Computed values

With r2SCAN+D4, we obtain for MgLu3O (Pm-3m) (+2% biaxial strain in the (111) plane) a near-Fermi-level density of states (DOS, window half-width ≈ 0.2 eV) of 0.508 states/eV per atom.

With HSE06+D3(BJ), we obtain for CoAsO4 (C2/m) (+1.2% isotropic strain within the (100) plane) a lowest zone-centre optic mode frequency (negative when imaginary) of 250.6 1/cm.